Computed values

Formula & Space group & Case & Theory & Remark & E$_f$ [eV per atom] & expt. \\
\hline
PdCu2 & P-3m1 & - & SevenNet-l3i5 (machine-learned potential) & - & -0.05 & - \\
zincblende HgTe & - & - & DFT-LDA & - & -0.14 & formation enthalpy = -7.6 kcal/mol (298 K) \\
tetragonal HfRuTi2O8 & P422 & - & DFT (PBE) & - & -2.42 & - \\
Ni$_3$Y$_2$SbCl & R3m & - & MACE-MPA-0 (machine-learned potential) & - & -0.55 & - \\
VTmBa$_2$O$_6$ & Fm$\bar{3}$m & - & PBE+U & - & -3.24 & - \\
Ti$_3$ZrSi$_4$ & Pm & - & DFT (PBE) & doubtful: it includes the strain energy of another functional's geometry & -0.79 & - \\
Ga$_2$InN$_3$ & Cmc2$_1$ & - & SevenNet-l3i5 (machine-learned potential) & - & -0.31 & - \\
ReMo$_2$S$_5$Se & P3m1 & - & PBE+D3(BJ) & - & -0.75 & - \\
TiMoCN & R3m & - & SCAN & doubtful: it includes the strain energy of another functional's geometry & -0.84 & - \\
LiNiP2 & P21/c & - & DFT (PBE) & - & -0.50 & - \\
NiAs-type PdSb & - & - & PET-OMat-S (machine-learned potential) & - & -0.42 & - \\
Re$_2$S$_3$Se & P3m1 & - & PBE+D3(BJ) & - & -0.33 & - \\
Hg$_4$SeTe$_3$ & P3m1 & - & WC & doubtful: it includes the strain energy of another functional's geometry & -0.14 & - \\
Co$_2$IrTa & P4/mmm & - & r²SCAN+rVV10 & - & -0.31 & - \\
SnPbSr$_2$O$_6$ & Fm$\bar{3}$m & - & MACE-MPA-0 (machine-learned potential) & - & -2.05 & - \\
Ge2SbAsTe5 & P3m1 & - & DFT-LDA & doubtful: it includes the strain energy of another functional's geometry & -0.08 & - \\
GeSi$_5$N$_8$ & I$\bar{4}$ & - & DFT (PBEsol) & - & -1.00 & - \\
FeNbS4 & P-6m2 & spins ferromagnetic & PBE+D3(BJ) & - & -0.78 & - \\
HfGeSiO$_6$ & P2 & - & DFT (PBEsol) & - & -2.46 & - \\
Al$_5$GaP$_6$ & P3m1 & - & DFT (PBEsol) & - & -0.54 & - \\
Ti2GaB & P63/mmc & - & DFT (PBEsol) & - & -0.45 & - \\
GeSi$_2$C$_3$ & P3m1 & - & DFT (PBE) & doubtful: it includes the strain energy of another functional's geometry & 0.56 & - \\
Bi2FeAlO6 & P4/mmm & - & DFT (PBE) & - & -1.52 & - \\
HfTiS$_2$Se$_2$ & P3m1 & - & optB88-vdW & doubtful: it includes the strain energy of another functional's geometry & -1.47 & - \\